r2SCAN predicts that TaAg6Sb (space group P4/mmm) has an electronic DOS in a window of about ±0.2 eV centered on the Fermi energy of 0.560 states/eV per atom, a shear modulus (VRH average) of 22.69 GPa, a VRH-averaged elastic modulus E of 63.56 GPa, a C11 of 140.4 GPa, a C12 of 81.31 GPa and a C13 of 101.7 GPa. MACE-MPA-0+D3(BJ) (machine-learned potential) predicts that Cs3AuGe4 (space group Pmmn) (-1.2% biaxial strain in the (001) plane) has an energy relative to the unstrained structure of 1.242 meV per atom and a mean in-plane normal stress in the tension-positive convention of -0.472 GPa.